Computed values

AlHf3B8 (space group P6/mmm, no. 191); DFT (r2SCAN); formation energy -0.8 eV per atom